Calculated properties

[HSE06 hybrid DFT] tetragonal In2GaAs3 (indium gallium arsenide) (No. 119), (001) surface, top layer half a layer of Ga, then As, from the bulk band edges: IP = 5.06 eV
[r2SCAN meta-GGA] rhombohedral Ba4HfRu3O12 (barium hafnium ruthenium oxide) (No. 166), (10-11) surface, top layer half a layer of Hf, then Ba, from the bulk band edges: IP = 3.64 eV
[HSE06 hybrid DFT] orthorhombic La2NCl3 (No. 72), (010) surface, top layer Cl, then La, from the bulk band edges: IP = 6.94 eV
[r2SCAN meta-GGA] Cu2Ga2TeSe3 (C2), (11-1) surface, ending in GaSe2 over Cu, from the bulk band edges: IP = 5.05 eV
[HSE06 hybrid DFT] Sr4Ga(CN2)N3 (P21/c), (001) surface, ending in half a plane of Sr over half a plane of Sr, N, 2 N, Sr, SrGaCN, N, N, SrGaCN, Sr, 2 N, N and 2 Sr, from the bulk band edges: IP = 2.57 eV
[r2SCAN+rVV10] monoclinic Ag2HgGeTe2Se2 (No. 5), (100) surface, top layer Ag, then Te, from the bulk band edges: IP = 4.91 eV
[HSE06 hybrid DFT] monoclinic Zn2TeSe (No. 8), (11-3) surface, top layer Zn2TeSe, then Zn2TeSe, from the bulk band edges: IP = 5.76 eV
[r2SCAN meta-GGA] orthorhombic AgGaSeS (No. 24), (101) surface, top layer Se, then Ga, from the bulk band edges: IP = 5.91 eV